Computed values

Q: What does HSEsol give for a neutral Sr vacancy (V_{Sr}) in Sr6Mg2N (Fm-3m, cubic) (calculated in a cell of 36 atoms)?
A: The density of states within about 0.4 eV of the Fermi level is 0.774 states/eV per atom.